Computed values

Calculations on holes in the valence band of TaBa2N3 (#15) with r2SCAN+SOC yield a Seebeck coefficient at 300 K (doping 1e+18 per cm³) of 700 μV/K, a Seebeck coefficient at 300 K (doping 1e+19 per cm³) of 502 μV/K, a Seebeck coefficient at 300 K (doping 1e+20 per cm³) of 307 μV/K and a Seebeck coefficient at 300 K (doping 1e+21 per cm³) of 129 μV/K. With HSE06+SOC, we obtain for electrons as charge carriers in InScO3 (#62) a Seebeck coefficient at 300 K (doping 1e+18 per cm³) of -381 μV/K, a Seebeck coefficient at 300 K (doping 1e+19 per cm³) of -192 μV/K and a Seebeck coefficient at 300 K (doping 1e+20 per cm³) of -58 μV/K. With HSE06+SOC, we obtain for holes in the valence band of SnZnAsP (#160) a Seebeck coefficient at 300 K (doping 1e+18 per cm³) of 428 μV/K, a Seebeck coefficient at 300 K (doping 1e+19 per cm³) of 250 μV/K, a Seebeck coefficient at 300 K (doping 1e+20 per cm³) of 112 μV/K and a Seebeck coefficient at 300 K (doping 1e+21 per cm³) of 29 μV/K. Calculations on electrons in NdAsO4 (I41/a) with r2SCAN+SOC yield a Seebeck coefficient at 300 K (doping 1e+18 per cm³) of -494 μV/K, a Seebeck coefficient at 300 K (doping 1e+19 per cm³) of -314 μV/K, a Seebeck coefficient at 300 K (doping 1e+20 per cm³) of -201 μV/K and a Seebeck coefficient at 300 K (doping 1e+21 per cm³) of -94 μV/K. With r2SCAN+SOC, we obtain for electrons as charge carriers in rhombohedral sodium niobate (#161) a Seebeck coefficient at 300 K (doping 1e+18 per cm³) of -612 μV/K, a Seebeck coefficient at 300 K (doping 1e+19 per cm³) of -416 μV/K, a Seebeck coefficient at 300 K (doping 1e+20 per cm³) of -231 μV/K and a Seebeck coefficient at 300 K (doping 1e+21 per cm³) of -114 μV/K. With r2SCAN+SOC, we obtain for holes in CuBC4N4 (P-43m) (remark: The holes are so heavy that they may hop rather than move in bands, which the calculation assumes) a Seebeck coefficient at 300 K (doping 1e+18 per cm³) of 805 μV/K, a Seebeck coefficient at 300 K (doping 1e+19 per cm³) of 607 μV/K, a Seebeck coefficient at 300 K (doping 1e+20 per cm³) of 409 μV/K and a Seebeck coefficient at 300 K (doping 1e+21 per cm³) of 215 μV/K. With HSE06+SOC, we obtain for holes in the valence band of Cu2CaO2 (#141) a Seebeck coefficient at 300 K (doping 1e+18 per cm³) of 657 μV/K, a Seebeck coefficient at 300 K (doping 1e+19 per cm³) of 459 μV/K, a Seebeck coefficient at 300 K (doping 1e+20 per cm³) of 268 μV/K and a Seebeck coefficient at 300 K (doping 1e+21 per cm³) of 117 μV/K. Calculations on holes in the valence band of hexagonal barium hydride with HSE06+SOC yield a Seebeck coefficient at 300 K (doping 1e+18 per cm³) of 439 μV/K, a Seebeck coefficient at 300 K (doping 1e+19 per cm³) of 244 μV/K, a Seebeck coefficient at 300 K (doping 1e+20 per cm³) of 80 μV/K and a Seebeck coefficient at 300 K (doping 1e+21 per cm³) of 23 μV/K. With HSE06, we obtain for holes in TmPO4 (I41/amd) a Seebeck coefficient at 300 K (doping 1e+18 per cm³) of 665 μV/K, a Seebeck coefficient at 300 K (doping 1e+19 per cm³) of 468 μV/K, a Seebeck coefficient at 300 K (doping 1e+20 per cm³) of 274 μV/K and a Seebeck coefficient at 300 K (doping 1e+21 per cm³) of 128 μV/K. With HSE06+SOC, we obtain for electrons in Rb2SnCl6 (Fm-3m) a Seebeck coefficient at 300 K (doping 1e+18 per cm³) of -396 μV/K, a Seebeck coefficient at 300 K (doping 1e+19 per cm³) of -206 μV/K and a Seebeck coefficient at 300 K (doping 1e+20 per cm³) of -66 μV/K. With r2SCAN+SOC, we obtain for holes in ZnHfN2 (P3m1) a Seebeck coefficient at 300 K (doping 1e+18 per cm³) of 472 μV/K, a Seebeck coefficient at 300 K (doping 1e+19 per cm³) of 284 μV/K, a Seebeck coefficient at 300 K (doping 1e+20 per cm³) of 139 μV/K and a Seebeck coefficient at 300 K (doping 1e+21 per cm³) of 47 μV/K. Calculations on electrons as charge carriers in strontium stannate (#74) with r2SCAN+SOC yield a Seebeck coefficient at 300 K (doping 1e+18 per cm³) of -353 μV/K, a Seebeck coefficient at 300 K (doping 1e+19 per cm³) of -168 μV/K and a Seebeck coefficient at 300 K (doping 1e+20 per cm³) of -47 μV/K. With HSE06+SOC, we obtain for holes in the valence band of Al7ScN8 (#8) a Seebeck coefficient at 300 K (doping 1e+18 per cm³) of 653 μV/K, a Seebeck coefficient at 300 K (doping 1e+19 per cm³) of 455 μV/K, a Seebeck coefficient at 300 K (doping 1e+20 per cm³) of 262 μV/K and a Seebeck coefficient at 300 K (doping 1e+21 per cm³) of 104 μV/K. With r2SCAN+SOC, we obtain for holes in La3BO3N2 (Pnma) a Seebeck coefficient at 300 K (doping 1e+18 per cm³) of 563 μV/K, a Seebeck coefficient at 300 K (doping 1e+19 per cm³) of 366 μV/K, a Seebeck coefficient at 300 K (doping 1e+20 per cm³) of 182 μV/K and a Seebeck coefficient at 300 K (doping 1e+21 per cm³) of 54 μV/K. With r2SCAN+SOC, we obtain for electrons as charge carriers in HfMgN2 (#141) a Seebeck coefficient at 300 K (doping 1e+18 per cm³) of -367 μV/K, a Seebeck coefficient at 300 K (doping 1e+19 per cm³) of -180 μV/K and a Seebeck coefficient at 300 K (doping 1e+20 per cm³) of -52 μV/K. With HSE06+SOC, we obtain for holes in the valence band of L12 yttrium trialuminide (#221) a Seebeck coefficient at 300 K (doping 1e+18 per cm³) of 1 μV/K, a Seebeck coefficient at 300 K (doping 1e+19 per cm³) of 1 μV/K, a Seebeck coefficient at 300 K (doping 1e+20 per cm³) of 1 μV/K and a Seebeck coefficient at 300 K (doping 1e+21 per cm³) of 0 μV/K. Calculations on electrons as charge carriers in BiSbF8 (#11) with HSE06+SOC yield a Seebeck coefficient at 300 K (doping 1e+18 per cm³) of -486 μV/K, a Seebeck coefficient at 300 K (doping 1e+19 per cm³) of -291 μV/K, a Seebeck coefficient at 300 K (doping 1e+20 per cm³) of -120 μV/K and a Seebeck coefficient at 300 K (doping 1e+21 per cm³) of -34 μV/K. Calculations on electrons in RhSbS (P213) with r2SCAN+SOC (remark: The undoped crystal's own electrons and holes change the coefficient by 10 μV/K or more up to 10¹⁹ per cm³ at 900 K, and the second set's often at heavier doping and lower temperature too. Those values hang on the gap, and on giving electrons and holes the same relaxation time. r2SCAN usually makes a gap too narrow. HSE06 gives these bands a gap of 1.43 eV) yield a Seebeck coefficient at 300 K (doping 1e+18 per cm³) of -708 μV/K, a Seebeck coefficient at 300 K (doping 1e+19 per cm³) of -510 μV/K, a Seebeck coefficient at 300 K (doping 1e+20 per cm³) of -313 μV/K and a Seebeck coefficient at 300 K (doping 1e+21 per cm³) of -130 μV/K. Calculations on holes in the valence band of Zn2CaF6 (#162) with r2SCAN+SOC (remark: The holes are so heavy that they may hop rather than move in bands, which the calculation assumes) yield a Seebeck coefficient at 300 K (doping 1e+18 per cm³) of 779 μV/K, a Seebeck coefficient at 300 K (doping 1e+19 per cm³) of 581 μV/K, a Seebeck coefficient at 300 K (doping 1e+20 per cm³) of 383 μV/K and a Seebeck coefficient at 300 K (doping 1e+21 per cm³) of 192 μV/K. Calculations on holes in SrCaO2 (P4/mmm) with r2SCAN+SOC yield a Seebeck coefficient at 300 K (doping 1e+18 per cm³) of 686 μV/K, a Seebeck coefficient at 300 K (doping 1e+19 per cm³) of 489 μV/K, a Seebeck coefficient at 300 K (doping 1e+20 per cm³) of 303 μV/K and a Seebeck coefficient at 300 K (doping 1e+21 per cm³) of 155 μV/K. Calculations on holes in the valence band of PdPbF4 (#140) with r2SCAN+SOC (remark: The undoped crystal's own electrons and holes change the coefficient by 10 μV/K or more up to 10¹⁹ per cm³ at 900 K, and the second set's often at heavier doping and lower temperature too. Those values, of which some even have their sign reversed, hang on the gap, and on giving electrons and holes the same relaxation time. r2SCAN usually makes a gap too narrow. HSE06 gives these bands a gap of 2.87 eV; The holes are so heavy that they may hop rather than move in bands, which the calculation assumes) yield a Seebeck coefficient at 300 K (doping 1e+18 per cm³) of 698 μV/K, a Seebeck coefficient at 300 K (doping 1e+19 per cm³) of 500 μV/K, a Seebeck coefficient at 300 K (doping 1e+20 per cm³) of 312 μV/K and a Seebeck coefficient at 300 K (doping 1e+21 per cm³) of 160 μV/K. With r2SCAN+SOC, we obtain for holes in Sr2SnS4 (Ama2) a Seebeck coefficient at 300 K (doping 1e+18 per cm³) of 675 μV/K, a Seebeck coefficient at 300 K (doping 1e+19 per cm³) of 477 μV/K, a Seebeck coefficient at 300 K (doping 1e+20 per cm³) of 282 μV/K and a Seebeck coefficient at 300 K (doping 1e+21 per cm³) of 101 μV/K. Calculations on holes in the valence band of BaGeTeO6 (#163) with HSE06+SOC yield a Seebeck coefficient at 300 K (doping 1e+18 per cm³) of 770 μV/K, a Seebeck coefficient at 300 K (doping 1e+19 per cm³) of 571 μV/K, a Seebeck coefficient at 300 K (doping 1e+20 per cm³) of 373 μV/K and a Seebeck coefficient at 300 K (doping 1e+21 per cm³) of 179 μV/K. Calculations on electrons as charge carriers in Hg2AgBSe4 (#82) with HSE06+SOC yield a Seebeck coefficient at 300 K (doping 1e+18 per cm³) of -182 μV/K and a Seebeck coefficient at 300 K (doping 1e+19 per cm³) of -58 μV/K. Calculations on holes in the valence band of Zr3Sr4O10 (#139) with r2SCAN+SOC yield a Seebeck coefficient at 300 K (doping 1e+18 per cm³) of 642 μV/K, a Seebeck coefficient at 300 K (doping 1e+19 per cm³) of 445 μV/K, a Seebeck coefficient at 300 K (doping 1e+20 per cm³) of 261 μV/K and a Seebeck coefficient at 300 K (doping 1e+21 per cm³) of 131 μV/K. With r2SCAN+SOC, we obtain for electrons as charge carriers in BaSiAs2O8 (#12) a Seebeck coefficient at 300 K (doping 1e+18 per cm³) of -400 μV/K, a Seebeck coefficient at 300 K (doping 1e+19 per cm³) of -210 μV/K and a Seebeck coefficient at 300 K (doping 1e+20 per cm³) of -67 μV/K. With r2SCAN+SOC, we obtain for holes in the valence band of Bi2BaO6 (#162) a Seebeck coefficient at 300 K (doping 1e+18 per cm³) of 805 μV/K, a Seebeck coefficient at 300 K (doping 1e+19 per cm³) of 606 μV/K, a Seebeck coefficient at 300 K (doping 1e+20 per cm³) of 408 μV/K and a Seebeck coefficient at 300 K (doping 1e+21 per cm³) of 210 μV/K. With r2SCAN+SOC, we obtain for electrons as charge carriers in monoclinic erbium niobate a Seebeck coefficient at 300 K (doping 1e+18 per cm³) of -659 μV/K, a Seebeck coefficient at 300 K (doping 1e+19 per cm³) of -461 μV/K, a Seebeck coefficient at 300 K (doping 1e+20 per cm³) of -269 μV/K and a Seebeck coefficient at 300 K (doping 1e+21 per cm³) of -121 μV/K. With r2SCAN+SOC, we obtain for holes in Bi2MgHfO6 (R3) a Seebeck coefficient at 300 K (doping 1e+18 per cm³) of 796 μV/K, a Seebeck coefficient at 300 K (doping 1e+19 per cm³) of 598 μV/K, a Seebeck coefficient at 300 K (doping 1e+20 per cm³) of 400 μV/K and a Seebeck coefficient at 300 K (doping 1e+21 per cm³) of 205 μV/K. With HSE06+SOC, we obtain for electrons as charge carriers in AlGaO3 (#33) a Seebeck coefficient at 300 K (doping 1e+18 per cm³) of -357 μV/K, a Seebeck coefficient at 300 K (doping 1e+19 per cm³) of -171 μV/K and a Seebeck coefficient at 300 K (doping 1e+20 per cm³) of -49 μV/K. Calculations on electrons in HfRh3B (Pm-3m) with r2SCAN+SOC (remark: The undoped crystal's own electrons and holes change the coefficient by 10 μV/K or more up to 10¹⁹ per cm³ at 300 K, up to 10²⁰ at 600 K and up to 10²⁰ at 900 K, and the second set's often at heavier doping and lower temperature too. Those values hang on the gap, and on giving electrons and holes the same relaxation time. r2SCAN usually makes a gap too narrow. HSE06 gives these bands a gap of 0.11 eV) yield a Seebeck coefficient at 300 K (doping 1e+18 per cm³) of -5 μV/K, a Seebeck coefficient at 300 K (doping 1e+19 per cm³) of -49 μV/K and a Seebeck coefficient at 300 K (doping 1e+20 per cm³) of -56 μV/K. With HSE06+SOC, we obtain for holes in the valence band of RbCdCO3F (#187) (remark: The holes are so heavy that they may hop rather than move in bands, which the calculation assumes) a Seebeck coefficient at 300 K (doping 1e+18 per cm³) of 774 μV/K, a Seebeck coefficient at 300 K (doping 1e+19 per cm³) of 576 μV/K, a Seebeck coefficient at 300 K (doping 1e+20 per cm³) of 378 μV/K and a Seebeck coefficient at 300 K (doping 1e+21 per cm³) of 191 μV/K.